DFT results

With r2SCAN, we obtain for GeV8W (P2/m, #10) a crystallographic density Dx of 8.11 g/cm³, a decomposition energy (negative if stable) of 53 meV per atom, an atomization energy per atom of 5.05 eV atom⁻¹ and a N(EF) of 1.09 per eV per atom.